Calculated properties

At the r2SCAN level, ordered W₀.₇₅Mo₀.₂₅Fe₂ (space group P3m1) shows a mean Bader basin volume (W) of 16.5 Å³, a mean Bader basin volume (Mo) of 15.2 Å³ and a mean Bader basin volume (Fe) of 11.3 Å³.
At the r2SCAN+rVV10 level, C₇H₂AgI₃O₂ (space group P2₁/c) shows a mean Bader basin volume (Ag) of 20.1 Å³, a mean Bader basin volume (H) of 6.6 Å³, a mean Bader basin volume (C) of 10.0 Å³, a mean Bader basin volume (O) of 14.7 Å³ and a mean Bader basin volume (I) of 42.0 Å³.
At the r2SCAN level, Ga₂La₅Zn₅ (space group C2/m) shows a mean Bader basin volume (La) of 25.9 Å³, a mean Bader basin volume (Zn) of 25.7 Å³ and a mean Bader basin volume (Ga) of 24.6 Å³.
At the r2SCAN+rVV10 level, La₃Sb₃Sr (space group P2₁3) shows a mean Bader basin volume (Sr) of 20.4 Å³, a mean Bader basin volume (La) of 26.2 Å³ and a mean Bader basin volume (Sb) of 44.4 Å³.
According to r2SCAN, YFeAl5 (space group P4/mmm) has a mean Bader basin volume (Y) of 15.3 Å³, a mean Bader basin volume (Fe) of 29.2 Å³ and a mean Bader basin volume (Al) of 15.6 Å³.
According to r2SCAN, Mg₄RhSn₂ (space group Cmmm) has a mean Bader basin volume (Mg) of 7.7 Å³, a mean Bader basin volume (Rh) of 35.3 Å³ and a mean Bader basin volume (Sn) of 40.6 Å³.
According to r2SCAN, AgMg₂Pd₅ (space group I4/mmm) has a mean Bader basin volume (Mg) of 5.5 Å³, a mean Bader basin volume (Pd) of 19.1 Å³ and a mean Bader basin volume (Ag) of 17.6 Å³.
According to r2SCAN+rVV10, rubidium trichlorostannate (space group Pnma) has a mean Bader basin volume (Rb) of 27.4 Å³, a mean Bader basin volume (Sn) of 22.1 Å³ and a mean Bader basin volume (Cl) of 31.8 Å³.
According to r2SCAN, F₆InNb (space group R3̄) has a mean Bader basin volume (In) of 31.2 Å³, a mean Bader basin volume (Nb) of 8.5 Å³ and a mean Bader basin volume (F) of 17.2 Å³.
At the r2SCAN level, BaIr₄Sn₆ (space group I4̄2m) shows a mean Bader basin volume (Ba) of 23.8 Å³, a mean Bader basin volume (Ir) of 22.9 Å³ and a mean Bader basin volume (Sn) of 21.6 Å³.
At the r2SCAN+rVV10 level, Ba₃OPd (space group C2/c) shows a mean Bader basin volume (Ba) of 36.2 Å³, a mean Bader basin volume (Pd) of 49.4 Å³ and a mean Bader basin volume (O) of 20.0 Å³.
At the r2SCAN level, HfLiS₄Sn (space group Imma) shows a mean Bader basin volume (Li) of 3.9 Å³, a mean Bader basin volume (Hf) of 12.4 Å³, a mean Bader basin volume (Sn) of 17.1 Å³ and a mean Bader basin volume (S) of 30.5 Å³.
At the r2SCAN level, Ca2AgSi (space group P21/m) shows a mean Bader basin volume (Ca) of 15.7 Å³, a mean Bader basin volume (Ag) of 34.0 Å³ and a mean Bader basin volume (Si) of 36.9 Å³.
According to r2SCAN+rVV10, Po₃Rb₃Si (space group C2/m) has a mean Bader basin volume (Rb) of 31.7 Å³, a mean Bader basin volume (Si) of 19.7 Å³ and a mean Bader basin volume (Po) of 60.2 Å³.
At the r2SCAN level, CaInMg (space group P6̄2m) shows a mean Bader basin volume (Ca) of 15.9 Å³, a mean Bader basin volume (Mg) of 11.9 Å³ and a mean Bader basin volume (In) of 52.9 Å³.
According to r2SCAN, BiLa₃O₇ (space group Cmcm) has a mean Bader basin volume (La) of 18.7 Å³, a mean Bader basin volume (Bi) of 12.5 Å³ and a mean Bader basin volume (O) of 14.9 Å³.
At the r2SCAN level, Cr₄NbTi (space group F4̄3m) shows a mean Bader basin volume (Ti) of 10.2 Å³, a mean Bader basin volume (Nb) of 15.3 Å³ and a mean Bader basin volume (Cr) of 13.9 Å³.
According to r2SCAN, La2AuZn3Al4 (space group P-4m2) has a mean Bader basin volume (La) of 23.0 Å³, a mean Bader basin volume (Au) of 30.1 Å³, a mean Bader basin volume (Zn) of 23.1 Å³ and a mean Bader basin volume (Al) of 14.0 Å³.
According to r2SCAN, InY₂ (space group Pnma) has a mean Bader basin volume (Y) of 21.2 Å³ and a mean Bader basin volume (In) of 44.2 Å³.
At the r2SCAN level, AlAu₆Mg₂Zn (space group P1̄) shows a mean Bader basin volume (Mg) of 5.5 Å³, a mean Bader basin volume (Au) of 22.8 Å³, a mean Bader basin volume (Zn) of 14.0 Å³ and a mean Bader basin volume (Al) of 7.5 Å³.
According to r2SCAN, AgNiS₄Sn (space group Imma) has a mean Bader basin volume (Ag) of 21.3 Å³, a mean Bader basin volume (Ni) of 10.1 Å³, a mean Bader basin volume (Sn) of 14.9 Å³ and a mean Bader basin volume (S) of 23.0 Å³.
At the r2SCAN+rVV10 level, Ca6Sb2AsP (space group P21/c) shows a mean Bader basin volume (Ca) of 16.2 Å³, a mean Bader basin volume (Sb) of 62.2 Å³, a mean Bader basin volume (As) of 45.4 Å³ and a mean Bader basin volume (P) of 42.5 Å³.
According to r2SCAN, As₂CPTi₄ (space group P3̄m1) has a mean Bader basin volume (Ti) of 9.4 Å³, a mean Bader basin volume (C) of 15.1 Å³, a mean Bader basin volume (As) of 22.4 Å³ and a mean Bader basin volume (P) of 20.1 Å³.
According to r2SCAN, Co₃CrGa₂V₂ (space group Pn3̄m) has a mean Bader basin volume (V) of 9.9 Å³, a mean Bader basin volume (Cr) of 11.3 Å³, a mean Bader basin volume (Co) of 12.9 Å³ and a mean Bader basin volume (Ga) of 12.7 Å³.
At the r2SCAN level, RaZnAm2O5 (space group I4/mcm) shows a mean Bader basin volume (Ra) of 24.6 Å³, a mean Bader basin volume (Zn) of 10.5 Å³, a mean Bader basin volume (Am) of 16.9 Å³ and a mean Bader basin volume (O) of 13.0 Å³.
At the r2SCAN+rVV10 level, KC₂O₄N₅·2H₂O (space group P1) shows a mean Bader basin volume (K) of 20.1 Å³, a mean Bader basin volume (C) of 5.9 Å³, a mean Bader basin volume (O) of 17.0 Å³, a mean Bader basin volume (N) of 11.0 Å³ and a mean Bader basin volume (H) of 2.0 Å³.
According to r2SCAN, Al₄Cu₂HfSc (space group Amm2) has a mean Bader basin volume (Sc) of 11.6 Å³, a mean Bader basin volume (Hf) of 16.4 Å³, a mean Bader basin volume (Cu) of 23.5 Å³ and a mean Bader basin volume (Al) of 13.4 Å³.
According to r2SCAN, Co₆SnY₁₂ (space group Im3̄) has a mean Bader basin volume (Y) of 20.0 Å³, a mean Bader basin volume (Co) of 26.3 Å³ and a mean Bader basin volume (Sn) of 48.2 Å³.
At the r2SCAN+rVV10 level, K₄Te₄Zr (space group P4₂/nmc) shows a mean Bader basin volume (K) of 24.4 Å³, a mean Bader basin volume (Zr) of 17.2 Å³ and a mean Bader basin volume (Te) of 64.0 Å³.
According to r2SCAN, AsRhY (space group Pnma) has a mean Bader basin volume (Y) of 14.6 Å³, a mean Bader basin volume (Rh) of 20.0 Å³ and a mean Bader basin volume (As) of 20.6 Å³.
According to r2SCAN, CaGa₆Rh (space group P4/mmm) has a mean Bader basin volume (Ca) of 14.6 Å³, a mean Bader basin volume (Rh) of 20.2 Å³ and a mean Bader basin volume (Ga) of 18.8 Å³.
At the r2SCAN+rVV10 level, C₁₇H₁₇ClIN₃O (space group Cc) shows a mean Bader basin volume (C) of 10.5 Å³, a mean Bader basin volume (H) of 6.4 Å³, a mean Bader basin volume (O) of 14.7 Å³, a mean Bader basin volume (N) of 11.0 Å³, a mean Bader basin volume (I) of 58.6 Å³ and a mean Bader basin volume (Cl) of 31.3 Å³.